First-principles data

Ag2Sc3Zn in P4/mmm by PBEsol → second-order elastic constant C33 116.8 GPa, second-order elastic constant C44 56.18 GPa, Hill-averaged Poisson ratio 0.311, aggregate compressional wave velocity VP 4.796 km/s, aggregate shear-wave velocity VS 2.510 km/s, elastic-constant Debye temperature TD 314.0 K
AlCuInLiS3Te in P1 by HSE06 → formation enthalpy -0.90 eV per atom
Pd2Si in Immm, in the unit cell of Cu2Si by HSE06 → calculated band gap 0.00 eV [expt.: unstrained Pd2Si (P-62m): band gap 0 eV (a metal, no gap)]
YSc3Cu4 in P4/mmm by SevenNet-0 (machine-learned potential) → lowest zone-centre optic mode frequency (negative when imaginary) 53.09 cm-1
AlPtV in F-43m by PET-MAD-S 1.6 (machine-learned potential) → VRH shear modulus G 59.57 GPa, VRH Young's modulus 158.2 GPa, second-order elastic constant C11 213.1 GPa, second-order elastic constant C12 123.2 GPa, second-order elastic constant C44 71.90 GPa, Hill-averaged Poisson ratio 0.328
Cu2GaMg in P4/mmm by r2SCAN-L → V/N 14.1 Å3/atom
HfMgSc2 in P4/mmm by r2SCAN → formation enthalpy -0.03 eV per atom
AgCCo3 in Pm-3m by LDA → formation enthalpy 0.20 eV per atom
HfMn3Ti2V6 in Immm, -3.6% isotropic strain within the (001) plane by PBEsol → V/N 12.7 Å3/atom
Hf3MoN6W2 in R32 by r2SCAN → density of states within about 0.4 eV of the Fermi energy 0.395 states/eV per atom, Γ-point frequency of the computational cell's topmost phonon branch 614.4 cm-1
CoV in Pm-3m by LDA → V/N 11.3 Å3/atom
RuPt2 in C2/m by SevenNet-l3i5 (machine-learned potential) → V/N 15.1 Å3/atom
TiIrBi in F-43m by PBEsol → lowest zone-centre optic mode frequency (negative when imaginary) 165.3 cm-1, birefringence n∥ − n⊥ relative to the optic axis 0.000
C3TaTi5 in P31m by SG4 → V/N 13.0 Å3/atom
Al2Ru3Ta in Cmmm by WC → density of states within about 0.2 eV of the Fermi energy 0.352 states/eV per atom
Br4Cs2O2Os in C2/m by PBEsol (remark: doubtful: two programs disagree under PBEsol) → CBM effective mass 1.40 mₑ
AgAu2Zn in Fm-3m, under 16 GPa pressure by LDA → density of states within about 0.2 eV of the Fermi energy 0.257 states/eV per atom, Fermi-surface average of vF 14.05 10⁵ m/s
Ag2Cl6GaNa in R3 by HSE06 → V/N 23.4 Å3/atom
Cu8Mn in I4/mmm, in the unit cell of MnPt8 by PBEsol → density of states within about 0.2 eV of the Fermi energy 0.437 states/eV per atom, spin polarization near EF -22.77 %, largest local spin magnetic moment μ_spin 4.085 μ_B
B2 InLa by LDA → V/N 28.6 Å3/atom
AlCNSi in P3m1, uniaxially strained by -2.4% along [11-20], zero transverse strain by LDA → E(ε) − E(0) 8.650 meV per atom, σ (uniaxial, tension positive) -11.53 GPa
Al6As4InSb3 in C2/m by rSCAN → calculated band gap 0.00 eV
tetradymite Bi2STe2, shear strain of +1.2% between the [11-20] and [0001] directions by rev-vdW-DF2 → lowest zone-centre optic mode frequency (negative when imaginary) 38.23 cm-1
AsCa2Mn4N2P in Amm2 by r2SCAN (remark: not the ground state; doubtful) → compression modulus 95 GPa